Task: estimate the GGA-PBEsol result for MgSe2 (C2/m).
Answer: lattice constant a 6.749 Å, lattice constant b 4.420 Å, lattice constant c 5.343 Å, density 4.169 g/cm³, mean distance to the nearest neighbour 2.509 Å and β of the conventional cell 114.4 °

Q: What does PET-MAD-S 1.6 (machine-learned potential) give for Al2Cu2S3Te (C2) (biaxial ε∥ = +0.75%, (100) plane)?
A: The volume is 20.4 Å³/atom.

Task: estimate the HISS result for Cd3BeO4 (I-42m) (fixed BeZn3O4 cell).
Answer: calculated smallest direct gap 2.917 eV

Q: What does HISS give for Cu2CoCa (R3m)?
A: The density of states within about 0.2 eV of the Fermi level is 0.344 states/eV per atom, the spin polarisation near the Fermi level is -7.30 % and the largest spin moment on one atom is 1.953 μB.